Calculated properties

When InPt2Y2 [P4/mbm, no. 127] (biaxially strained by +1.5% in the (001) plane) is calculated with HSE06 (remark: doubtful), the density of states within about 0.2 eV of the Fermi energy is 0.382 states/eV per atom and the elastic strain energy is 5.151 meV atom⁻¹.
We ran r²SCAN on Cu4PtNb [F-43m, no. 216] (+3.6% (001) biaxial strain, out-of-plane dimension fixed) and found that its density of states within about 0.2 eV of the Fermi energy is 0.583 states/eV per atom, its elastic strain energy is 42.74 meV atom⁻¹ and its mean biaxial stress (tension positive) is 13.79 GPa.
We ran r2SCAN+rVV10 on CrHf8 [I4/mmm, no. 139] and found that its density of states within about 0.2 eV of the Fermi energy is 1.400 states/eV per atom.
We ran PBEsol on Ir4MnTa3 [Cmmm, no. 65] and found that its density of states within about 0.2 eV of the Fermi energy is 0.576 states/eV per atom, its electron spin polarization in an energy window around EF is 2.52 % and its maximum spin magnetic moment on a single atom is 1.462 μ_B.